Crystal  System  Functional  Remark  Result
bare RuAl(110)  surface Ru atom (bonded to 6 Al and 4 Ru, and to C and O of the adsorbate; level with the adsorbate-free surface's top heavy atom) beside intact adsorbed hexafluoroacetylacetone (enol), coverage 1.00 per nm²  PBEsol ΔSCF on r2SCAN+rVV10 geometries  its lab check passed, but had no case like this; its calibration, in a metal, may not carry over  ruthenium 3d5/2 electron binding energy below the Fermi level after calibration against a single experimental peak 279.05 eV
uncovered (0001) face of ruthenium  surface Ru atom (bonded to 9 Ru, and to 2 C of the adsorbate; level with the adsorbate-free surface's top heavy atom; one of 2 alike) beside the adsorbed product of the step RuCp2 → C10H9Ru* + H* (RuCp2 dissociates at a C-H bond of a ring), adsorbed at an areal density of 0.99/nm²  PBEsol ΔSCF on r2SCAN+rVV10 geometries  its lab check passed, but had no case like this; the product may have lower forms  ruthenium 3d5/2 electron binding energy below the Fermi level after calibration against a single experimental peak 279.77 eV; Ru 3d5/2 core-level shift with respect to the substrate line -0.22 eV